Simulation summary

r2SCAN gives orthorhombic MoCoPt2 (Cmcm, orthorhombic) a N(E) within ~0.4 eV of E_F of 0.868 states/eV per atom, a spin polarisation in the vicinity of the Fermi level of 1.82 %, a maximum phonon frequency at Γ (simulation cell) of 228.8 cm⁻¹, a maximum site-projected spin moment of 1.937 μ_B and a formation energy referenced to the P63/mmc phases of MoCo3 and MoPt3 of -52.85 meV/atom.

r²SCAN+SOC predicts that tetragonal Mg3CdZr4Zn4 (I4mm, tetragonal) has a N(E) within ~0.4 eV of E_F of 0.535 states/eV per atom and a formation energy referenced to the P4/nmm phases of MgZrZn and CdZrZn of -15.69 meV/atom.

optB86b-vdW predicts that orthorhombic Sc2Mn2NiRh3 (Fmmm, orthorhombic) has a N(E) within ~0.4 eV of E_F of 0.510 states/eV per atom, a spin polarisation in the vicinity of the Fermi level of 6.79 % and a maximum site-projected spin moment of 3.660 μ_B.

r2SCAN gives orthorhombic GdYMn2Fe2Si4 (C222, orthorhombic) (remark: doubtful) a N(E) within ~0.4 eV of E_F of 0.394 states/eV per atom, a spin polarisation in the vicinity of the Fermi level of 17.64 %, a polycrystalline shear modulus in the Voigt-Reuss-Hill approximation of 84.29 GPa, a VRH-averaged elastic modulus E of 199.5 GPa, a maximum phonon frequency at Γ (simulation cell) of 406.0 cm⁻¹ and a maximum site-projected spin moment of 7.130 μ_B.

r²SCAN+SOC predicts that hexagonal HfTa2Zr3N6 (P-6m2, hexagonal) has a N(E) within ~0.4 eV of E_F of 0.350 states/eV per atom.

vdW-DF3-opt1 predicts that triclinic Au2Cu (P-1, triclinic) has a N(E) within ~0.4 eV of E_F of 0.283 states/eV per atom.

PBEsol gives monoclinic Pb3C2Ge (Cm, monoclinic) a N(E) within ~0.4 eV of E_F of 0.192 states/eV per atom.

LDA gives orthorhombic FeRu3Al8 (Immm, orthorhombic) a N(E) within ~0.4 eV of E_F of 0.263 states/eV per atom and a formation energy referenced to the I4/mmm phases of RuAl2 and FeAl2 of 12.08 meV/atom.

r²SCAN+SOC predicts that W2ZnO4 (Fd-3m) (-0.75% biaxial strain in the (111) plane) has a N(E) within ~0.4 eV of E_F of 0.388 states/eV per atom.

GAM gives tetragonal NiPdIn2 (P4/mmm, tetragonal) a N(E) within ~0.4 eV of E_F of 0.450 states/eV per atom and a formation energy referenced to the Pm-3m phases of PdIn and NiIn of 27.44 meV/atom.

BEEF-vdW predicts that trigonal Ti3Mo2Ge3C8 (P3m1, trigonal) (lattice fixed to that of Ti3Mo2Si3C8) has a N(E) within ~0.4 eV of E_F of 0.319 states/eV per atom.

LDA predicts that monoclinic Ni10SnSb (C2/m, monoclinic) has a N(E) within ~0.4 eV of E_F of 1.416 states/eV per atom.

PBEsol predicts that CaMgScWO6 (Cm) has a N(E) within ~0.4 eV of E_F of 0.424 states/eV per atom, a polycrystalline shear modulus in the Voigt-Reuss-Hill approximation of 81.10 GPa, a VRH-averaged elastic modulus E of 210.6 GPa, a maximum phonon frequency at Γ (simulation cell) of 780.1 cm⁻¹, a formation energy referenced to the C2/m phases of Ca2ScWO6 and Mg2ScWO6 of 13.43 meV/atom and a Poisson's ratio (Voigt–Reuss–Hill average) of 0.298.

LDA predicts that rhombohedral ZrCu3NiGa (R3m, rhombohedral) has a N(E) within ~0.4 eV of E_F of 0.376 states/eV per atom.

r2SCAN predicts that cubic ditantalum carbide (Fd-3m, cubic) has a N(E) within ~0.4 eV of E_F of 0.649 states/eV per atom.

r2SCAN gives Nb4CuAgAl6 (C2/m) a N(E) within ~0.4 eV of E_F of 0.420 states/eV per atom.

optB88-vdW predicts that monoclinic Lu2AgP2O (C2/m, monoclinic) has a N(E) within ~0.4 eV of E_F of 0.068 states/eV per atom.

HSE06 predicts that trigonal Hf2Ta3VC6 (P3m1, trigonal) has a N(E) within ~0.4 eV of E_F of 0.231 states/eV per atom.

r2SCAN predicts that monoclinic Y4ZrSc3P4 (C2/m, monoclinic) has a N(E) within ~0.4 eV of E_F of 0.996 states/eV per atom, a maximum phonon frequency at Γ (simulation cell) of 280.7 cm⁻¹ and a formation energy referenced to the I4/mmm phases of YScP and YZrP of 8.840 meV/atom.

PBEsol predicts that Nb2VCN2 (Amm2) has a N(E) within ~0.4 eV of E_F of 0.476 states/eV per atom.

SG4 predicts that rhombohedral SrCa3Rh6Zn2 (R3m, rhombohedral) has a N(E) within ~0.4 eV of E_F of 0.890 states/eV per atom and a formation energy referenced to the R-3m phases of Sr2Rh3Zn and Ca2Rh3Zn of 4.566 meV/atom.

HSE06 gives monoclinic ordered V5In0.5Ga0.5 (C2/m, monoclinic) (+1% (100) biaxial strain) a N(E) within ~0.4 eV of E_F of 0.562 states/eV per atom, an E(ε) − E(0) of 2.967 meV/atom and an average in-plane normal stress (+ tensile, − compressive) of 3.334 GPa.

LDA predicts that Ta3W6Ti2Nb (Immm) has a N(E) within ~0.4 eV of E_F of 0.957 states/eV per atom.

HSE12s predicts that tetragonal Nb4Co3Ir (I4/mmm, tetragonal) has a N(E) within ~0.4 eV of E_F of 0.854 states/eV per atom, a maximum phonon frequency at Γ (simulation cell) of 278.1 cm⁻¹ and a formation energy referenced to the P4/mmm phases of NbIr and NbCo of 7.119 meV/atom.

N12 predicts that MgMn4Sn (F-43m) has a N(E) within ~0.4 eV of E_F of 1.442 states/eV per atom.

r²SCAN+D3(BJ) predicts that monoclinic ordered HfS1.25Te0.75 (Pm, monoclinic) (uniaxial strain ∥ [100]: +1.6%, transverse dimensions constant) has a N(E) within ~0.4 eV of E_F of 0.118 states/eV per atom, an E(ε) − E(0) of 2.309 meV/atom and an axial stress under uniaxial loading (tensile positive) of 1.777 GPa.

PBEsol predicts that IrCo2Al3 (P4/mmm) has a N(E) within ~0.4 eV of E_F of 0.401 states/eV per atom, a spin polarisation in the vicinity of the Fermi level of 9.84 % and a maximum site-projected spin moment of 0.162 μ_B.

r²SCAN+SOC gives hexagonal MoPd3 (P63/mmc, hexagonal) a N(E) within ~0.4 eV of E_F of 0.901 states/eV per atom.

HSE12s predicts that trigonal Ti2VRh9 (P-3m1, trigonal) has a N(E) within ~0.4 eV of E_F of 0.497 states/eV per atom, a maximum phonon frequency at Γ (simulation cell) of 283.2 cm⁻¹ and a formation energy referenced to the Pm-3m phases of TiRh3 and VRh3 of -6.773 meV/atom.

r2SCAN predicts that cubic Nb3Ir (Pm-3n, cubic) has a N(E) within ~0.4 eV of E_F of 0.680 states/eV per atom and a maximum phonon frequency at Γ (simulation cell) of 300.8 cm⁻¹.

r2SCAN gives Hf5ZrO6 (P-6) a N(E) within ~0.4 eV of E_F of 0.042 states/eV per atom.

HSE06 predicts that hexagonal zirconium monotelluride (P-6m2, hexagonal) has a N(E) within ~0.4 eV of E_F of 0.160 states/eV per atom.